Calculated properties

amorphous Al2O3 surface with an OH density of 7.2 nm⁻², reaction O-H* + MoO2Cl2 → O-MoO2Cl* + HCl at a full inhibitor layer of ethanethiol (bound by EtSH + OH* → C2H5S* + H2O; 4.5 per nm²), less one molecule per cell,, A = 1.11 nm² per cell | r²SCAN+rVV10 (remark: one patch of a glass that a learned potential made; the slab has a lower form) | reacting H-Cl distance at the transition state 1.52 Å | reacting Mo-O distance at the transition state 1.93 Å | reacting O-H distance at the transition state 1.23 Å | reacting Mo-Cl distance at the transition state 3.08 Å
amorphous HfO2 surface with an OH density of 6.7 nm⁻², reaction O-H* + HfCl4 → O-HfCl3* + HCl at a full inhibitor layer of 3-hexyne (bound by hexyne + H* → C6H11*; 2.5 per nm²), less one molecule per cell,, A = 1.19 nm² per cell | r²SCAN+rVV10 (remark: one patch of a glass that a learned potential made) | reacting H-Cl distance at the transition state 1.47 Å | reacting Hf-O distance at the transition state 1.97 Å | reacting O-H distance at the transition state (shortest of 3) 0.97 Å | reacting O-H distance at the transition state (longest of 3) 4.31 Å | reacting Hf-Cl distance at the transition state 3.06 Å
NH2/NH-terminated amorphous Si3N4 (4.3 NH2/nm², 4.3 NH/nm²), reaction N-H* + MoCl5 → N-MoCl4* + HCl at a full inhibitor layer of HCOOH (bound by HCOOH + NH2* → CHO2* + NH3; 4.3 per nm²), A = 1.16 nm² per cell | r²SCAN+rVV10 (remark: one patch of a glass that a learned potential made; the slab has a lower form) | reacting H-Cl distance at the transition state 1.47 Å | reacting Mo-N distance at the transition state 2.03 Å | reacting N-H distance at the transition state 1.46 Å | reacting Mo-Cl distance at the transition state 2.82 Å
amorphous SiO2 surface with an OH density of 4.1 nm⁻², reaction O-H* + MoO2Cl2 → O-MoO2Cl* + HCl at a full inhibitor layer of bis(dimethylamino)dimethylsilane (bound by SiMe2(NMe2)2 + H* → SiC4H12N* + C2H7N; 2.1 per nm²), less one molecule per cell,, A = 1.45 nm² per cell | r²SCAN+rVV10 (remark: an unconfirmed saddle; one patch of a glass that a learned potential made; the reference layer relaxed to a lower form; the slab has a lower form) | reacting H-Cl distance at the transition state 1.53 Å | reacting Mo-O distance at the transition state 2.04 Å | reacting O-H distance at the transition state 1.22 Å | reacting Mo-Cl distance at the transition state 3.26 Å
amorphous WO3 surface bearing 4.1 OH groups per square nanometer, a model of the native oxide on W metal, reaction O-H* + MoO2Cl2 → O-MoO2Cl* + HCl at a full inhibitor layer of (dimethylamino)trimethylsilane (bound by SiMe3(NMe2) + H* → SiC3H9* + C2H7N; 2.7 per nm²), less one molecule per cell,, A = 1.46 nm² per cell | r²SCAN+rVV10 (remark: one patch of a glass that a learned potential made) | reacting H-Cl distance at the transition state 1.44 Å | reacting Mo-O distance at the transition state 1.91 Å | reacting O-H distance at the transition state 1.31 Å | reacting Mo-Cl distance at the transition state 2.92 Å
amorphous TiO2 with 4.1 OH per nm², reaction O-H* + HfCl4 → O-HfCl3* + HCl at a full inhibitor layer of aniline (bound by aniline + OH* → C6H6N* + H2O; 2.7 per nm²), less one molecule per cell,, 1.46 nm² cell | r²SCAN+rVV10 (remark: one patch of a glass that a learned potential made) | reacting H-Cl distance at the transition state 1.31 Å | reacting Hf-O distance at the transition state 2.08 Å | reacting O-H distance at the transition state 1.74 Å | reacting Hf-Cl distance at the transition state 3.60 Å